Computed values

We ran r2SCAN+U on lanthanum molybdenum oxide (La7Mo7O30) in #148 and found that its net magnetic moment μ is 0.07 μB per atom.
We ran r2SCAN on titanium molybdenum phosphide (TiMoP2) in #164 and found that its formation energy from the elements is -0.92 eV atom⁻¹.
We ran r2SCAN+U+rVV10 shifted to the HSE06 gap on CrH2F2 in #12 and found that its long-wavelength index of refraction is 1.44, its high-frequency dielectric constant is 2.09, its n at 589 nm is 1.45, its optical birefringence (λ → ∞) is 0.046, its birefringence at 589 nm is 0.047 and its Abbe number is 63.
When MgZnAl3 in P21/m is calculated with r2SCAN, the R(450 nm) is 86 %, the R(550 nm) is 85 %, the R(633 nm) is 84 % and the R(650 nm) is 84 %.
When potassium zinc manganese telluride (K2Zn2MnTe4) in #12 is calculated with r2SCAN+rVV10, the conduction-band density-of-states effective mass is 0.94 mₑ, the effective DOS Nc (T = 300 K) is 2.3e+19 cm⁻³, the energy offset of the next same-spin conduction band is 0.01 eV, the valence-band hole effective mass is 0.61 mₑ, the valence band DOS mass is 2.5 mₑ and the 300 K effective density of valence-band states NV is 9.9e+19 cm⁻³.
When cerium nickel ruthenium germanide (CeNiRuGe2) in #129 is calculated with r2SCAN, the electric field gradient Vzz at Ni is -2.24 ×10²¹ V/m², the EFG asymmetry parameter η at the Ni site is 0.00, the magnitude of CQ(Ni) is 8.76 MHz, the highest Ni NQR frequency is 4.38 MHz, the electric field gradient Vzz at Ru is 8.31 ×10²¹ V/m² and the EFG asymmetry parameter η at the Ru site is 0.00.
When ytterbium magnesium iron hydride (Yb4Mg4Fe3H22) in #215 is calculated with r2SCAN, the lightness in the CIE L*a*b* color space is 47, the a* coordinate in CIELAB color space is 2, the CIELAB b* (+ yellow, − blue) is -2 and the chroma C* is 3.
We ran r2SCAN on intermetallic Ca2MgIr2 in #15 and found that its magnitude of CQ(Mg) is 12.5 MHz and its highest Mg NQR frequency is 3.63 MHz.
When intermetallic Ta6W5Al in #71 is calculated with r2SCAN, the ħω_p (intraband, unscreened) is 4.56 eV, the unscreened plasma energy (minimum over polarisation directions) is 4.22 eV, the position of the lowest plasmon resonance is 23.10 eV, the negative of the ratio of the real to the imaginary part of the permittivity at 633 nm is 0.02, the solar absorptivity of the opaque material is 39 % and the T_vis of a 10 nm film is 19 %.
We ran r2SCAN on intermetallic Ni4IrSn in #12 and found that its shortest Ni–Ni bond length is 2.52 Å, its Ni–Ir nearest-neighbor distance is 2.53 Å and its Ni–Sn nearest-neighbor distance is 2.60 Å.
We ran r2SCAN on manganese zirconium sulfide (Mn3Zr3S8) in #166 and found that its slope of ln(magnetic moment) vs. ln(volume) is 0.46 and its inverse volume compressibility is 77.9 GPa.
When SrHoSi4N7 in #186 is calculated with r2SCAN, the atomic volume is 11.8 A^3/atom.
We ran r2SCAN on La2MgO4 in I4/mmm and found that its G-modulus is 86.6 GPa, its E is 218 GPa, its Poisson's ratio (μ) is 0.26, its crystal density is 6.40 g/cm³, its inverse volume compressibility is 148 GPa and its A^U is 0.09.
When OsSe2 (osmium diselenide) in #12 is calculated with r2SCAN+rVV10, the effective mass of electrons in the layer plane is 0.90 mₑ, the conduction-band density-of-states effective mass is 1.9 mₑ, the effective DOS Nc (T = 300 K) is 6.5e+19 cm⁻³, the splitting between the lowest and second-lowest conduction bands is 0.11 eV, the valence-band hole effective mass is 0.81 mₑ and the in-plane effective mass of holes is 0.59 mₑ.
We ran r2SCAN+rVV10 on BaCuBi2 in P4/nmm and found that its average Bader volume of Ba is 28.1 Å³, its average Bader volume of Cu is 16.8 Å³ and its average Bader volume of Bi is 38.2 Å³.
When SnGeMoO6 in #102 is calculated with r2SCAN shifted to the HSE06 gap, the real part of the refractive index at 589 nm with the electric field perpendicular to c is 2.59 and the index of refraction for c-polarized light (589 nm) is 2.74.